With BEEF-vdW, we obtain for a two-dimensional crystal of RuInI6 (space group C2, no. 5) (number of layers: 2) a maximum spin magnetic moment on a single atom of 0.670 μB.
With HSE06, we obtain for Ti4MnSe8 (space group R-3m) a maximum spin magnetic moment on a single atom of 4.569 μB.